Crystal & Case & Method & Remark & Ground-state Bader charge of Ta [e] & Bader atomic charge q(Ta) in the core-hole final state, hole charge counted [e] \\
\hline
clean c-TaN(100) with a distorted structure & surface Ta atom (bonded to 5 N, and to F of the adsorbate; 0.5 Å below the adsorbate-free surface's top heavy atom; one of 2 alike) beside reacted F2 (split into 2 × F (on Ta)), coverage = 0.65/nm2 & r²SCAN on r²SCAN+rVV10 geometries & the thin slab distorts; the surface is metastable, as it has a lower form; other products may be lower & 2.16 & 1.68 \\